{"formula": "gas-phase reaction HF + SiCl(OSiH3)3 → HCl + SiF(OSiH3)3", "case": "second reactant: a molecular model of a chloride; surface modeled: silica", "xc": "transition-state theory with Eckart tunneling on ωB97M-V//ωB97X-D3(BJ)", "remark": "not checked against measurements", "log10 P_rxn (per collision, T = 100 °C, high-pressure limit)": -20.1, "log10 P_rxn (per collision, T = 200 °C, high-pressure limit)": -16.9, "log10 P_rxn (per collision, T = 300 °C, high-pressure limit)": -14.7, "log10 P_rxn (per collision, T = 400 °C, high-pressure limit)": -13.1}
{"formula": "α-cristobalite SiO2(101) with 4.9 NH2 per 100 Å²", "case": "etch step (*O)SiF3 + H2O(g) → *OH + SiF3(OH)(g) (H2O breaking the last Si-O back bond; once the site has reacted with 2 HF), simulation box with 1.63 nm² in-plane area", "xc": "rev-vdW-DF2//r²SCAN+rVV10", "remark": "not checked against measurements; a better way to the gas may need less; the surface is metastable, as it has a lower form", "E_des of the gaseous product [eV]": 0.77}
{"formula": "amorphous In-Ga-Zn oxide (In:Ga:Zn = 4:1:1)", "case": "In atom (neighbours O at 2.01, 2.12, 2.12, 2.27 and 2.31 Å; nearest metal Zn at 3.01 Å; 2.61 Å from the defect) at an O vacancy (charge +2; the missing O was bonded to 3 In and 1 Ga; nearest metals Ga at 2.3 Å, In at 2.6 Å, In at 2.6 Å, In at 2.6 Å and Zn at 2.7 Å)", "xc": "LAK on r²SCAN geometries", "remark": "such values missed their lab check, which had only other elements; a learned potential made the glass; the sign means little, as η is near 1", "¹¹⁵In quadrupolar coupling constant C_Q [MHz]": -363, "electric field gradient asymmetry parameter": 0.94}
{"formula": "(2×1)-reconstructed Ge(100) surface with each dimer atom capped by a single H", "case": "band of the rock of CH2 bonded to C and N (mixed with the rock of CH3 bonded to C; the lower in wavenumber of 2 such; 2 modes per cell) at the reacting site after the step Ge-H* + Hf(NEtMe)4 → Ge-Hf(NEtMe)3* + HNEtMe, computational cell 1.3 nm² in area", "xc": "GGA-PBEsol", "remark": "not checked against measurements; the product may have lower forms", "per-cell infrared absorption intensity for light polarized normal to the surface [km/mol]": 0.7}
{"formula": "amorphous Ga-Zn oxide (Ga:Zn = 1:2)", "case": "O atom (neighbours Ga at 1.82 Å (which has 3 O), Zn at 1.92 Å (4 O), Zn at 1.96 Å (4 O); 3.38 Å from the defect) at an O vacancy holding one H (charge 0; as H on metal; the missing O was bonded to 1 Ga and 2 Zn; nearest metals Zn at 1.7 Å, Ga at 1.9 Å, Zn at 2.3 Å, Zn at 3.2 Å and Zn at 3.4 Å)", "xc": "HSE06 on r²SCAN geometries", "remark": "not checked against measurements; a learned potential made the glass; it may ionize in a larger cell; this form is never the stable one in HSE06", "¹⁷O Fermi contact term [MHz]": -53.1, "principal value of A(¹⁷O) with the smallest magnitude [MHz]": -39.7, "intermediate-magnitude principal component of the oxygen-17 hyperfine interaction [MHz]": -40.7, "principal ¹⁷O hyperfine coupling constant of largest magnitude [MHz]": -78.9}
{"formula": "reaction Cu(CH3)* → Cu* + CH3* on Al/Cu-terminated η2-CuAl(001) (axes b < c < a)", "xc": "rev-vdW-DF2", "remark": "this method puts whole depositions too far uphill", "surface reaction energy ΔE, each adsorbate in its own cell [eV]": 0.09}
{"formula": "aqueous-phase scission of the tungsten–oxygen bond in WO2(OH)-OWO2OH (a molecular model for WO3) by HCl", "case": "pathway with the new ligand coordinating to the metal first, 3 additional explicit waters, preformed etchant complex at 1 mol/L", "xc": "ωB97M-V/C-PCM//B3LYP-D4", "remark": "this method missed its lab check; includes the metal's uptake of water; the metal may hold too few waters; forms with a further bridge, which can be much lower, were left out", "reactant-complex free energy at 25 °C, referenced to the free reactants [kJ/mol]": -55.1, "free energy at 25 °C of the intermediate with the bond unbroken and a new non-aqua ligand on the metal centre, relative to the isolated reactants [kJ/mol]": -93.3, "free energy of the second transition state (W–O bond breaking) relative to the isolated reactants at 25 °C [kJ/mol]": -42.6, "Gibbs free energy change from the separated reactants to the product complex at 25 °C [kJ/mol]": -60.4}
{"formula": "Si(GeH3)2(OH)-GeH3 + HF2⁻ + NH4⁺ reaction (aqueous, Si-Ge cleavage, SiGe cluster model)", "case": "associative mechanism, 3 additional explicit waters, preformed etchant complex at 1 mol/L", "xc": "ωB97M-V/SMD//B3LYP-D4", "remark": "this method missed its lab check; no saddle was found, so a constrained structure stands in for it", "free energy of the second transition state (Si–Ge bond breaking) relative to the isolated reactants at 25 °C [kJ/mol]": 58.9}
{"formula": "bare Cu(111)", "case": "surface Cu atom (bonded to 9 Cu, and to C of the adsorbate; 0.1 Å above the adsorbate-free surface's top heavy atom; one of 3 alike) beside reacted CdMe2 (split into CH3Cd (on Cu) and CH3 (on Cu)), coverage 1.14 per nm²", "xc": "r²SCAN+rVV10", "remark": "other products may be lower", "length of the shortest copper–copper bond [angstrom]": 2.49, "upper end of the Cu–Cu bond-length range [angstrom]": 2.55, "substrate–adsorbate bond distance d(Cu–C) [angstrom]": 2.21}
{"formula": "amorphous HfO2 slab bearing 6.7 OH per square nanometer of surface", "case": "band of the O-H stretch of OH bonded to two Hf (2 modes per cell) at the reacting site after the step O-H* + O-HfCl3* → (O)2HfCl2* + HCl (earlier: HfCl4 binds at O-H and loses Cl as HCl), computational cell 1.2 nm² in area", "xc": "GGA-PBEsol", "remark": "such values missed their lab check in r2SCAN+rVV10; one small patch, and a learned potential made the glass; the product may have lower forms", "harmonic freq. (intensity-weighted avg.) [cm⁻¹]": 3681}
{"formula": "gas-phase ion-pair formation e⁻ + BBr3(NHMe2) → BBr2(NHMe2)⁺ + Br⁻ + e⁻", "xc": "CCSD(T)//ωB97X-D3(BJ)", "remark": "not checked against measurements", "0 K thermochemical threshold energy [eV]": 6.19}
{"formula": "H-covered Si(111)", "case": "reaction Ga(CH3)3(g) + H* → Ga(CH3)2* + CH4(g) (exchange with a surface group; the two bonds swap partners) at a surface Si atom, 1.15 nm² cell", "xc": "HSE06-D3(BJ)//r²SCAN+rVV10", "remark": "not checked against measurements", "ΔE_ads before reaction (negative if bound) [eV]": -0.50, "energy of the separated products relative to the separated reactants [eV]": -1.08, "E_rxn with the gaseous product still adsorbed, relative to the separated reactants [eV]": -1.22, "ΔE_des of the gaseous product [eV]": 0.14}